## Ba₂Si₃O₈ [P2₁/c], valence-band holes
r²SCAN + spin-orbit coupling results
remark: The holes are so heavy that they may hop rather than move in bands, which the calculation assumes
S at carrier concentration 1e+18 cm⁻³ and T = 300 K: 729 uV/K
S at carrier concentration 1e+19 cm⁻³ and T = 300 K: 531 uV/K
S at carrier concentration 1e+20 cm⁻³ and T = 300 K: 332 uV/K
S at carrier concentration 1e+21 cm⁻³ and T = 300 K: 131 uV/K

## InGeS3 [P-31m], at 300 K
r²SCAN+rVV10 results
phonon frequency at 50% of cumulative κ_lat (grain size 100 nm): 53 1/cm
phonon frequency at 90% of cumulative κ_lat (grain size 100 nm): 110 1/cm

## SrFe₂(SeO₃)₄ [P2/m]
r²SCAN+U results
remark: without LO-TO splitting
top zone-centre optical mode: 879 1/cm

## CuNiV₄O₁₂ [C2]
r²SCAN+U results
average frequency weighted by the Cu partial VDOS: 179 1/cm
average frequency weighted by the Ni partial VDOS: 205 1/cm
average frequency weighted by the V partial VDOS: 402 1/cm
average frequency weighted by the O partial VDOS: 431 1/cm

## Ca₉Sn₃N₂ [P3̄m1], at 300 K
r²SCAN results
remark: metallic, and in good metals electrons carry most of the heat; the lattice part leaves out scattering by electrons, so may be too high
phonon thermal conductivity along the a axis: 3.3 W m⁻¹ K⁻¹
lattice contribution to the b-axis thermal conductivity: 3.3 W m⁻¹ K⁻¹
κL along c: 3.0 W m⁻¹ K⁻¹

## P-Cu₂MoS₄, at 300 K
r²SCAN+rVV10 results
median MFP of heat-carrying phonons: 44 nm
median vg of heat-carrying phonons: 2.4 km/s
κ-weighted median phonon relaxation time: 16 ps

## MnTi₂O₅ [C2/c]
r²SCAN+U results
specific heat cv at 298 K: 0.657 J/g·K

## α-Na₂S₂
r²SCAN results
rms displacement of Na along c at 298 K: 0.146 Å
Na RMS displacement ⊥ c at 298 K: 0.136 Å
rms displacement of S along c at 298 K: 0.119 Å
S RMS displacement ⊥ c at 298 K: 0.134 Å